DFT results

crystal; space group; system; theory; band gap (+) or band overlap (−) of the band structure used, in HSE06 with SOC [eV]
Ba3Bi2O; Pbam; temperature: 300, bands: hse06, doping: 20; r²SCAN's bands fitted to HSE06's (with spin-orbit coupling); 0.38
Mg3BiSb5; I212121; temperature: 900, bands: hse06, doping: 19; r²SCAN's bands fitted to HSE06's (with spin-orbit coupling); 1.09
Cs2AuCl; No. 225; temperature: 600, bands: hse06, doping: 21; r²SCAN's bands fitted to HSE06's (with spin-orbit coupling); 3.76
TlBiS4; No. 54; temperature: 900, bands: hse06, doping: 19; r²SCAN's bands fitted to HSE06's (with spin-orbit coupling); 0.51
CsNaSn2Sb2; No. 156; temperature: 600, bands: hse06, doping: 19; r²SCAN's bands fitted to HSE06's (with spin-orbit coupling); 0.34
Ge4Te3S; R3m; temperature: 300, bands: hse06, doping: 19; r²SCAN's bands fitted to HSE06's (with spin-orbit coupling); 0.32
KHf2SbS6; C2/m; temperature: 600, bands: hse06, doping: 21; r²SCAN's bands fitted to HSE06's (with spin-orbit coupling); 2.36
Tl2In3Ga3Te14; No. 82; temperature: 600, bands: hse06, doping: 19; r²SCAN's bands fitted to HSE06's (with spin-orbit coupling); 1.27